Relaxed structures from a DFT study of interstitial O near the interface of amorphous HfO2 on amorphous InGa3Zn2O8

They can include metastable forms and reference structures, such as a clean host or a free molecule. Learned potentials proposed many of the starting structures, and made any amorphous part.

A periodic cell (Ga30Hf40In10O161Zn20, charge +1, net moment 1 μB), relaxed in r2SCAN:
261
Lattice="11 0 0 0 11 0 0 0 25.96" pbc="T T T"
O 6.3 8.372 0.01
Ga 0.852 4.846 0.215
O 0.613 1.321 0.38
Ga 1.811 9.336 0.555
O 4.513 5.729 0.73
O 4.27 10.984 0.661
O 0.588 7.984 0.774
O 3.458 8.452 0.918
Zn 4.75 1.886 0.99
O 10.252 5.818 0.969
In 9.711 2.435 1.093
O 7.669 9.963 1.34
Zn 7.257 0.856 1.723
O 1.825 5.493 1.701
O 7.173 5.865 1.718
Zn 7.078 7.963 1.801
In 9.766 9.833 1.84
O 1.013 10.342 1.929
Ga 1.387 1.285 2.129
O 6.206 2.61 2.142
Zn 5.713 4.568 2.102
Ga 4.493 9.765 2.097
O 3.142 2.018 2.175
Ga 0.497 6.768 2.276
O 9.054 7.795 2.316
O 0.574 3.027 2.381
O 9.32 0.865 2.476
Ga 8.891 5.589 2.528
In 3.457 6.76 2.47
O 8.872 3.709 2.554
Zn 2.631 3.83 2.706
O 5.224 8.07 2.863
O 5.755 0.05 2.993
O 1.693 7.853 3.162
O 4.238 4.894 3.379
O 3.326 10.162 3.471
Zn 7.545 2.844 3.635
O 10.581 5.791 3.571
Zn 4.048 1.004 3.698
Ga 1.491 9.657 3.733
Ga 0.17 4.066 3.889
O 10.301 9.647 3.996
O 1.166 0.75 4.055
O 8.161 6.057 4.274
In 10.081 0.803 4.508
In 9.067 7.944 4.481
Ga 6.743 10.64 4.47
O 1.901 4.256 4.573
Ga 5.452 7.87 4.712
O 7.105 8.876 4.681
O 8.014 0.972 4.933
O 3.466 6.889 4.873
O 10.232 2.966 5.028
O 6.598 3.556 5.098
Ga 3.469 5.04 5.169
O 3.692 1.968 5.26
Ga 7.216 5.187 5.542
O 1.627 9.324 5.598
O 5.89 6.425 5.722
O 5.88 0.225 5.988
In 1.914 1.232 6.004
Ga 2.759 8.02 6.122
Zn 5.068 2.888 6.172
O 4.579 8.682 6.34
O 9.739 7.898 6.447
O 10.819 0.326 6.55
Zn 0.01 9.32 6.669
Ga 7.462 1.096 6.766
Ga 10.458 3.393 6.796
O 4.082 4.516 6.845
Ga 4.748 10.365 7.118
O 1.073 2.65 7.293
O 10.545 5.14 7.293
O 7.948 5.19 7.262
O 3.047 0.021 7.388
Zn 5.668 7.234 7.413
O 6.324 2.316 7.572
O 9.102 2.307 7.562
Ga 9.141 6.604 7.607
O 2.049 7.422 7.71
O 8.324 10.747 7.79
Ga 9.941 0.627 8.204
O 7.416 7.638 8.247
Zn 0.951 5.869 8.263
O 5.785 10.386 8.627
In 7.714 3.601 8.655
O 0.402 9.827 8.653
Ga 4.23 4.661 8.773
O 4.568 6.642 8.884
Ga 7.473 9.413 8.867
Ga 2.207 10.332 8.882
Zn 1.791 2.647 8.997
O 3.792 2.862 9.148
Zn 5.498 1.521 9.175
O 10.221 6.912 9.194
Ga 2.87 7.383 9.445
O 3.48 9.17 9.538
O 6.04 4.609 9.595
O 2.382 5.464 9.597
O 1.986 0.775 9.958
O 9.933 1.005 10.034
Ga 10.746 8.688 10.002
O 7.218 2.032 10.07
O 8.981 9.327 10.149
In 6.364 6.641 10.172
O 8.89 4.178 10.425
O 6.457 8.839 10.501
O 1.36 7.857 10.605
Ga 4.883 9.887 10.63
O 1.097 3.145 10.711
Ga 9.578 5.892 10.662
O 4.891 0.709 10.798
Ga 8.341 0.925 11.019
Zn 0.519 0.467 11.122
In 3.353 1.993 11.182
O 8.173 6.865 11.207
Ga 1.835 4.775 11.382
Zn 7.22 3.468 11.496
O 3.543 4.025 11.677
O 0.012 5.384 11.669
Ga 7.98 8.805 11.707
O 5.072 6.687 11.821
O 0.155 9.647 11.897
In 10.254 3.183 11.988
O 7.763 10.678 12.238
O 4.468 9.353 12.336
O 8.357 2.121 12.499
Ga 4.745 5.067 12.49
Ga 1.175 8.086 12.499
O 10.981 1.318 12.789
O 2.8 0.971 12.907
O 6.277 4.17 12.924
O 2.139 6.386 12.863
Zn 5.665 8.058 13.126
O 1.3 3.787 13.235
O 10.616 7.455 13.411
O 7.565 8.249 13.399
Zn 10.445 10.457 13.496
Zn 3.512 10.286 13.592
O 9.692 4.29 13.766
Hf 0.264 5.565 13.852
Hf 1.524 2.011 14.032
Hf 7.488 0.82 14.093
O 2.127 8.653 14.126
O 4.355 5.242 14.358
Zn 8.935 7.445 14.496
O 5.781 2.059 14.647
Hf 3.185 6.867 14.702
O 9.025 10.729 14.755
O 4.909 7.952 14.927
Hf 5.861 4.061 14.985
O 0.636 10.922 15.155
O 6.184 10.644 15.275
O 8.483 2.152 15.373
O 2.998 2.477 15.434
O 1.682 5.581 15.38
O 0.216 2.483 15.534
O 3.424 10.613 15.498
O 7.413 5.104 15.576
O 10.132 6.002 15.63
Hf 9.257 4.077 15.802
Hf 10.014 0.923 16.147
Hf 4.636 1.101 16.053
O 7.985 7.951 16.116
Hf 1.701 9.474 16.085
Hf 6.198 8.83 16.298
O 2.686 7.586 16.599
O 0.053 8.223 16.741
Hf 1.841 3.124 17.013
O 5.442 3.891 16.961
O 10.992 4.174 17.113
Hf 0.736 6.28 17.091
O 5.479 7.177 17.486
O 9.813 10.411 17.53
O 1.064 1.126 17.638
O 5.885 1.166 17.621
O 8.47 4.278 17.687
Hf 6.869 5.609 17.779
Hf 9.145 8.48 17.753
O 2.54 9.931 17.843
O 9.561 1.879 17.938
O 3.465 1.976 17.879
O 2.22 4.883 18.013
O 5.053 9.627 18.029
O 7.341 9.611 17.981
Hf 3.673 8.03 18.441
O 8.223 6.84 18.667
O 1.024 2.132 18.753
Hf 5.248 2.865 18.784
Hf 10.057 3.681 18.922
O 10.757 5.806 18.909
O 1.649 7.53 18.999
Hf 9.987 0.408 19.29
Hf 2.684 0.492 19.258
Hf 6.383 10.982 19.298
O 6.041 4.77 19.375
O 10.117 8.448 19.553
O 3.824 6.442 19.692
O 6.889 2.092 19.787
Hf 1.771 5.634 19.937
O 4.586 0.911 19.969
O 0.792 10.759 19.967
O 3.252 9.412 20.13
O 8.314 10.811 20.151
O 0.715 3.922 20.349
O 8.819 4.532 20.254
O 4.18 3.432 20.441
O 9.839 2.074 20.517
Hf 9.455 6.503 20.452
Hf 0.964 8.782 20.548
O 6.134 9.779 21.003
O 2.325 1.574 21.121
Hf 4.724 5.313 21.201
Hf 7.607 3.239 21.3
O 0.399 6.802 21.275
O 8.056 7.696 21.321
Hf 0.54 2.315 21.577
O 2.642 5.595 21.762
Hf 8.092 9.622 21.848
Hf 4.351 9.043 21.89
O 10.308 9.56 21.898
Hf 4.167 2.01 22.02
O 6.628 4.889 21.968
O 5.293 7.177 22.017
O 2.256 8.444 22.188
O 6.2 2.128 22.493
O 9.131 5.706 22.451
O 4.193 10.967 22.528
O 4.221 3.971 22.91
Hf 7.235 6.661 22.947
O 8.669 2.831 22.969
Hf 1.607 6.753 23.102
O 0.424 0.948 23.242
O 0.455 3.505 23.152
O 7.235 8.678 23.523
O 8.68 10.745 23.515
Hf 10.673 10.156 23.762
Hf 9.612 4.413 23.92
O 0.243 8.183 23.932
O 3.143 1.718 24.023
O 4.278 8.923 24.029
Hf 7.079 2.187 24.412
O 3.097 6.365 24.412
O 0.302 5.791 24.542
O 5.793 5.953 24.46
Hf 3.901 10.86 24.564
O 6.053 0.293 24.675
Hf 1.248 2.198 24.685
O 8.494 6.475 24.721
Hf 4.126 4.482 24.805
O 1.894 10.262 24.942
O 8.008 3.893 25.115
Hf 7.489 9.966 25.18
O 5.398 2.988 25.399
Hf 10.165 7.358 25.42
Hf 4.638 7.451 25.368
O 10.656 3.495 25.54
O 2.318 3.825 25.491
O 9.604 9.412 25.545
Zn 7.172 5.463 25.827
O 8.183 1.244 25.881

A periodic cell (Ga30Hf40In10O161Zn20, charge +1, net moment 1 μB), relaxed in r2SCAN:
261
Lattice="11 0 0 0 11 0 0 0 25.96" pbc="T T T"
O 6.326 8.376 0.004
Ga 0.863 4.85 0.219
O 0.628 1.322 0.365
Ga 1.823 9.333 0.558
O 4.522 5.731 0.725
O 4.285 10.985 0.666
O 0.601 7.983 0.783
O 3.47 8.453 0.921
Zn 4.766 1.887 0.992
O 10.267 5.819 0.966
In 9.728 2.432 1.09
O 7.686 9.963 1.338
Zn 7.272 0.853 1.727
O 1.836 5.494 1.706
O 7.185 5.861 1.709
Zn 7.092 7.964 1.796
In 9.778 9.829 1.842
O 1.023 10.344 1.927
Ga 1.397 1.283 2.119
O 6.223 2.606 2.141
Zn 5.73 4.564 2.105
Ga 4.505 9.765 2.099
O 3.151 2.016 2.169
Ga 0.508 6.768 2.283
O 9.062 7.788 2.316
O 0.583 3.024 2.374
O 9.333 0.865 2.477
O 8.886 3.708 2.549
Ga 8.9 5.589 2.526
In 3.467 6.758 2.471
Zn 2.638 3.826 2.702
O 5.236 8.067 2.858
O 5.765 0.047 2.991
O 1.703 7.857 3.163
O 4.247 4.887 3.371
O 3.337 10.16 3.473
Zn 7.566 2.837 3.636
O 10.588 5.787 3.571
Zn 4.055 1.002 3.696
Ga 1.5 9.661 3.734
Ga 0.172 4.059 3.883
O 10.304 9.642 3.996
O 1.172 0.749 4.052
O 8.165 6.05 4.271
In 10.085 0.796 4.508
In 9.069 7.938 4.482
Ga 6.746 10.636 4.471
O 1.904 4.247 4.566
Ga 5.457 7.869 4.707
O 7.11 8.872 4.681
O 8.015 0.969 4.931
O 3.468 6.879 4.862
O 10.231 2.961 5.022
O 6.605 3.551 5.089
O 3.694 1.977 5.248
Ga 3.473 5.03 5.16
Ga 7.217 5.181 5.538
O 1.624 9.315 5.595
O 5.892 6.42 5.71
O 5.874 0.217 5.984
In 1.916 1.25 5.998
Ga 2.753 8.005 6.11
Zn 5.075 2.886 6.162
O 4.571 8.676 6.328
O 10.82 0.323 6.546
O 9.73 7.889 6.451
Zn 0.005 9.311 6.66
Ga 7.455 1.09 6.764
Ga 10.443 3.386 6.793
O 4.084 4.51 6.833
Ga 4.738 10.358 7.113
O 1.065 2.659 7.289
O 10.53 5.133 7.29
O 7.937 5.179 7.261
O 3.038 0.025 7.374
Zn 5.652 7.226 7.399
O 6.316 2.308 7.566
O 9.092 2.297 7.558
Ga 9.129 6.594 7.609
O 2.033 7.402 7.691
O 8.313 10.734 7.777
Ga 9.93 0.608 8.196
O 7.399 7.622 8.242
Zn 0.937 5.857 8.259
O 0.377 9.813 8.642
O 5.774 10.367 8.624
In 7.703 3.59 8.658
Ga 4.216 4.656 8.759
O 4.55 6.634 8.863
Ga 7.456 9.4 8.86
Ga 2.182 10.329 8.857
Zn 1.776 2.658 8.996
O 3.775 2.862 9.14
Zn 5.465 1.543 9.169
O 10.193 6.892 9.208
Ga 2.856 7.373 9.427
O 3.455 9.165 9.499
O 6.022 4.598 9.58
O 2.373 5.445 9.583
O 1.955 0.77 9.935
O 9.909 0.997 10.024
Ga 10.723 8.678 10
O 7.187 2.034 10.073
In 6.355 6.623 10.144
O 8.942 9.313 10.136
O 8.859 4.163 10.438
O 6.421 8.81 10.498
O 1.349 7.812 10.582
Ga 4.856 9.886 10.595
O 1.116 3.138 10.73
Ga 9.55 5.875 10.677
O 4.852 0.705 10.77
Ga 8.31 0.911 10.996
Zn 0.499 0.46 11.106
In 3.31 1.982 11.181
O 8.147 6.855 11.229
Ga 1.831 4.793 11.377
Zn 7.211 3.463 11.518
O 3.509 3.999 11.7
O 10.974 5.322 11.68
Ga 7.94 8.796 11.706
O 5.038 6.633 11.772
O 0.117 9.597 11.805
In 10.266 3.144 12.002
O 7.712 10.665 12.207
O 4.414 9.338 12.288
O 8.34 2.094 12.492
Ga 4.725 5.035 12.494
Ga 1.147 8.046 12.474
O 10.977 1.299 12.779
O 2.091 6.319 12.819
O 2.813 0.941 12.903
O 6.237 4.117 12.958
Zn 5.612 8.029 13.014
O 1.239 3.702 13.332
O 10.575 7.411 13.383
O 7.499 8.245 13.416
Zn 10.412 10.402 13.398
Zn 3.429 10.219 13.576
O 9.671 4.212 13.8
Hf 0.226 5.508 13.85
Hf 7.486 0.826 14.07
Hf 1.551 1.91 14.09
O 2.099 8.614 14.062
O 4.298 5.242 14.343
Zn 8.924 7.468 14.475
O 5.798 2.038 14.737
Hf 3.121 6.888 14.674
O 8.978 10.644 14.662
O 4.887 7.901 14.827
O 0.619 10.79 14.919
Hf 5.754 4.04 15.017
O 8.556 2.096 15.333
O 1.662 5.599 15.337
O 6.181 10.616 15.272
O 3.069 2.421 15.476
O 3.383 10.582 15.485
O 7.348 5.073 15.581
O 10.08 5.959 15.633
O 0.445 2.144 15.784
Hf 9.153 4.059 15.809
Hf 9.996 0.73 16.096
Hf 4.662 1.011 16.119
O 7.997 7.972 16.142
Hf 6.171 8.744 16.113
Hf 1.657 9.549 16.184
O 2.691 7.651 16.583
O 0.063 8.105 16.697
O 5.418 3.973 17.017
Hf 1.864 2.992 17.116
O 10.974 4.1 17.052
Hf 0.745 6.159 17.058
O 5.465 7.17 17.439
O 9.073 10.302 17.502
O 0.241 10.626 17.467
O 5.966 1.216 17.682
O 8.436 4.233 17.711
Hf 9.338 8.316 17.699
Hf 6.847 5.625 17.783
O 5.096 9.708 17.845
O 9.609 1.785 17.87
O 3.555 1.92 17.886
O 2.627 10.044 17.881
O 2.19 4.845 18
O 6.576 9.54 18.085
Hf 3.688 8.02 18.438
O 1.16 1.831 18.589
O 8.244 6.85 18.66
Hf 5.277 2.914 18.794
Hf 10.065 3.583 18.882
O 10.739 5.814 18.864
O 1.68 7.539 19.002
Hf 10.116 0.306 19.167
Hf 2.706 0.548 19.323
Hf 6.435 0.154 19.445
O 6.081 4.815 19.412
O 10.173 8.533 19.522
O 3.83 6.403 19.643
O 6.94 2.176 19.825
Hf 1.764 5.626 19.926
O 4.637 0.98 20.056
O 3.4 9.347 20.114
O 0.884 10.75 20.124
O 8.366 10.783 20.11
O 8.88 4.488 20.25
O 0.693 3.921 20.308
O 9.931 1.968 20.408
O 4.202 3.469 20.445
Hf 9.466 6.461 20.452
Hf 1.001 8.778 20.568
O 6.187 9.861 21.084
O 2.366 1.649 21.152
Hf 4.721 5.344 21.204
Hf 7.611 3.318 21.344
O 0.395 6.79 21.264
O 8.096 7.696 21.307
Hf 0.549 2.298 21.539
O 2.647 5.608 21.743
Hf 8.166 9.634 21.837
Hf 4.408 9.073 21.9
O 10.34 9.515 21.93
O 6.62 4.926 21.991
O 5.319 7.206 22
Hf 4.186 2.05 22.056
O 2.287 8.446 22.187
O 9.123 5.683 22.436
O 6.219 2.156 22.512
O 4.181 10.995 22.543
O 4.23 4.007 22.921
O 8.704 2.826 22.956
Hf 7.259 6.689 22.951
O 0.451 3.499 23.129
Hf 1.63 6.76 23.106
O 0.458 0.945 23.23
O 7.281 8.69 23.519
O 8.72 10.758 23.516
Hf 10.712 10.159 23.774
Hf 9.641 4.41 23.916
O 0.288 8.183 23.954
O 4.307 8.936 24.04
O 3.166 1.742 24.055
Hf 7.097 2.187 24.421
O 3.117 6.378 24.406
O 0.317 5.789 24.534
O 5.813 5.973 24.46
Hf 3.91 10.869 24.573
O 6.072 0.299 24.678
Hf 1.257 2.211 24.668
O 8.52 6.478 24.711
Hf 4.141 4.492 24.825
O 1.909 10.259 24.944
O 8.03 3.893 25.105
Hf 7.517 9.974 25.174
O 5.42 2.997 25.404
Hf 10.187 7.359 25.422
Hf 4.659 7.463 25.372
O 10.671 3.498 25.538
O 2.326 3.842 25.489
O 9.628 9.412 25.548
Zn 7.194 5.465 25.816
O 8.205 1.242 25.883

A periodic cell (Ga30Hf40In10O161Zn20), relaxed in r2SCAN:
261
Lattice="11 0 0 0 11 0 0 0 25.96" pbc="T T T"
O 6.257 8.405 0.015
Ga 0.861 4.845 0.181
O 0.627 1.33 0.381
Ga 1.795 9.364 0.553
O 4.495 5.742 0.749
O 4.261 10.991 0.667
O 0.489 8.086 0.841
O 10.266 5.834 0.935
O 3.424 8.46 0.918
Zn 4.766 1.887 0.991
In 9.739 2.443 1.098
O 7.696 9.962 1.314
Zn 7.285 0.855 1.707
O 1.817 5.516 1.671
O 7.166 5.862 1.703
Zn 7.067 7.974 1.779
In 9.785 9.807 1.817
O 1.045 10.377 1.944
Ga 1.402 1.3 2.129
O 6.215 2.625 2.14
Zn 5.694 4.576 2.074
Ga 4.488 9.777 2.095
O 3.153 2.035 2.179
Ga 0.496 6.78 2.265
O 9.009 7.775 2.338
O 0.581 3.041 2.378
O 9.334 0.86 2.466
Ga 8.878 5.622 2.532
In 3.452 6.768 2.472
O 8.892 3.733 2.553
Zn 2.616 3.847 2.695
O 5.218 8.082 2.856
O 5.763 0.064 2.97
O 1.697 7.86 3.159
O 4.226 4.899 3.378
O 3.342 10.17 3.491
Zn 7.543 2.879 3.624
O 10.575 5.808 3.554
Zn 4.049 1.019 3.708
Ga 1.498 9.672 3.728
Ga 0.141 4.077 3.879
O 10.293 9.646 3.974
O 1.165 0.774 4.061
O 8.159 6.053 4.296
In 10.074 0.804 4.494
In 9.041 7.959 4.488
Ga 6.736 10.667 4.46
O 1.875 4.273 4.56
Ga 5.437 7.896 4.708
O 7.087 8.902 4.69
O 8.009 0.991 4.926
O 3.45 6.898 4.87
O 10.211 2.979 5.026
O 6.592 3.564 5.101
Ga 3.445 5.048 5.159
O 3.671 2.001 5.257
Ga 7.192 5.199 5.559
O 1.598 9.336 5.585
O 5.877 6.453 5.717
O 5.848 0.272 5.954
In 1.884 1.289 6.006
Ga 2.73 8.033 6.104
Zn 5.051 2.913 6.175
O 4.545 8.71 6.318
O 10.797 0.356 6.54
O 9.707 7.926 6.454
Zn 10.99 9.343 6.667
Ga 7.449 1.134 6.755
Ga 10.404 3.421 6.796
O 4.061 4.545 6.833
Ga 4.709 10.404 7.077
O 1.027 2.692 7.299
O 7.901 5.204 7.287
O 10.493 5.173 7.277
O 3.005 0.049 7.378
Zn 5.615 7.256 7.407
O 6.3 2.335 7.574
O 9.066 2.334 7.58
Ga 9.079 6.639 7.613
O 1.989 7.46 7.684
O 8.3 10.78 7.776
Ga 9.924 0.639 8.209
O 7.368 7.669 8.221
Zn 0.881 5.912 8.261
O 0.346 9.879 8.644
O 5.759 10.415 8.569
In 7.656 3.623 8.703
Ga 4.172 4.694 8.764
Ga 7.408 9.444 8.836
O 4.503 6.689 8.876
Ga 2.162 10.386 8.886
Zn 1.722 2.708 9.012
Zn 5.481 1.497 9.149
O 3.735 2.892 9.113
O 10.152 6.939 9.199
Ga 2.801 7.425 9.417
O 3.421 9.21 9.545
O 5.962 4.647 9.566
O 2.324 5.5 9.565
O 1.932 0.826 9.962
O 9.907 1.038 10.047
Ga 10.672 8.745 10
O 7.148 2.067 10.105
O 8.888 9.382 10.124
In 6.303 6.658 10.158
O 8.784 4.196 10.488
O 6.364 8.847 10.47
O 1.297 7.883 10.564
O 4.82 0.704 10.743
O 1.075 3.205 10.738
Ga 9.505 5.905 10.67
Ga 4.806 9.888 10.681
Ga 8.289 0.925 10.982
In 3.351 2.068 11.132
Zn 0.504 0.544 11.179
O 8.112 6.909 11.184
Ga 1.8 4.88 11.387
Zn 7.201 3.457 11.641
O 3.489 4.094 11.653
O 10.937 5.393 11.659
Ga 7.884 8.835 11.679
O 0.063 9.665 11.791
O 5.141 6.652 11.882
In 10.275 3.156 12.024
O 7.599 10.709 12.178
O 4.412 9.364 12.384
O 8.389 2.075 12.492
Ga 4.747 5.04 12.53
Ga 1.108 8.106 12.465
O 2.047 6.398 12.775
O 2.91 1.077 12.897
O 0.086 1.36 12.903
O 6.02 3.836 13.047
Zn 5.631 8.073 13.176
O 1.227 3.836 13.303
O 10.542 7.491 13.386
O 7.534 8.292 13.386
Zn 10.332 10.444 13.39
Zn 3.36 10.284 13.606
O 9.588 4.282 13.717
Hf 0.154 5.582 13.831
Hf 7.41 0.838 14.05
O 2.067 8.673 14.038
Hf 1.765 2.138 14.092
O 4.217 5.309 14.313
Zn 8.932 7.597 14.506
Hf 3.093 6.96 14.662
O 8.874 10.711 14.668
O 5.731 1.857 14.894
O 4.859 7.933 14.952
O 0.335 10.556 15.008
Hf 5.27 3.802 15.155
O 6.187 10.455 15.23
O 8.579 2.161 15.273
O 1.583 5.718 15.295
O 3.197 2.912 15.421
O 3.084 10.787 15.456
O 7.013 4.896 15.594
O 9.994 5.933 15.594
Hf 8.872 4.175 15.679
O 0.725 1.971 15.799
Hf 10.017 0.869 16.003
O 7.941 7.709 16.159
Hf 1.488 9.469 16.199
Hf 4.766 0.576 16.271
Hf 6.175 8.701 16.351
O 2.62 7.676 16.582
O 10.901 8.068 16.786
O 10.982 4.041 16.965
Hf 0.623 6.157 17.026
Hf 1.928 3.012 17.166
O 5.269 3.959 17.168
O 9.57 10.306 17.408
O 0.044 10.573 17.527
O 5.434 7.168 17.581
O 4.872 9.796 17.558
O 6.109 1.172 17.683
O 8.421 4.27 17.667
O 3.565 1.762 17.804
O 9.616 1.8 17.845
Hf 6.725 5.519 17.797
Hf 9.018 8.26 17.831
O 2.336 10.02 17.92
O 2.154 4.873 17.989
O 7.385 9.48 18.009
Hf 3.634 8.127 18.409
O 1.175 1.856 18.655
Hf 10.079 3.627 18.812
O 8.124 6.712 18.781
Hf 5.29 2.753 18.851
O 10.708 5.769 18.861
O 1.654 7.569 19.05
Hf 10.129 0.426 19.244
Hf 2.717 0.485 19.315
Hf 6.522 10.934 19.282
O 6.113 4.663 19.486
O 3.821 6.42 19.641
O 10.078 8.401 19.576
O 6.967 2.049 19.861
Hf 1.777 5.659 19.904
O 4.676 0.908 19.975
O 3.471 9.413 20.063
O 8.422 10.78 20.125
O 0.83 10.75 20.179
O 0.725 3.939 20.308
O 8.894 4.449 20.256
O 9.934 2.038 20.426
O 4.174 3.402 20.446
Hf 9.435 6.416 20.484
Hf 0.878 8.756 20.563
O 6.196 9.753 20.966
O 2.401 1.561 21.165
Hf 4.716 5.312 21.166
Hf 7.592 3.286 21.299
O 0.373 6.752 21.293
O 8.087 7.666 21.366
Hf 0.614 2.313 21.488
O 2.652 5.586 21.736
Hf 8.134 9.613 21.833
Hf 4.412 9.041 21.866
Hf 4.214 2.006 22.042
O 6.609 4.912 22.008
O 5.289 7.167 22.008
O 10.295 9.463 21.956
O 2.289 8.429 22.102
O 6.221 2.147 22.532
O 9.097 5.667 22.495
O 4.265 10.958 22.541
O 8.703 2.781 22.923
O 4.222 3.971 22.912
Hf 7.21 6.677 22.969
O 0.499 3.466 23.114
Hf 1.642 6.761 23.073
O 0.433 0.939 23.22
O 7.142 8.731 23.478
O 8.686 10.745 23.504
Hf 9.683 4.321 23.843
Hf 10.691 10.16 23.77
O 3.18 1.706 24.035
O 0.356 8.206 23.978
O 4.238 8.906 24.03
Hf 7.101 2.208 24.417
O 3.093 6.348 24.412
O 0.3 5.782 24.495
O 5.78 5.963 24.485
Hf 3.928 10.845 24.566
O 6.074 0.312 24.715
Hf 1.274 2.162 24.662
Hf 4.135 4.479 24.797
O 8.432 6.684 24.75
O 8.033 3.956 25.026
O 1.897 10.305 24.95
Hf 7.496 9.946 25.146
O 5.425 3.009 25.413
Hf 10.19 7.349 25.386
Hf 4.614 7.452 25.378
O 10.675 3.485 25.52
O 2.325 3.816 25.478
O 9.612 9.424 25.513
Zn 7.223 5.501 25.804
O 8.216 1.305 25.893
